{"compound": "BaSrNBr", "space_group": "R3m, No. 160", "system": "C substituting for N (CN), 1 in 7", "method": "PBEsol", "total spin magnetic moment of the cell [μ_B]": 1}
{"compound": "Rh2CoNiTi2Al2", "space_group": "Cmmm", "method": "PBE", "remark": "doubtful", "net spin moment [μ_B/atom]": 0.08}